- Y6Ir2Ge (yttrium iridium germanide) in Immm: DFT (r2SCAN) average interband contribution to Im(ε) in the 800–2500 nm range 35
- Hf-Rh-Zn-Al compound HfRh4Zn2Al in P4/mmm: DFT (r2SCAN) average interband contribution to Im(ε) in the 800–2500 nm range 25
- EuNpN3 (europium neptunium nitride) in Imma: DFT (r2SCAN) average interband contribution to Im(ε) in the 800–2500 nm range 5.0
- Y3Ni2Ge4 (yttrium nickel germanide) in C2/m: DFT (r2SCAN) average interband contribution to Im(ε) in the 800–2500 nm range 28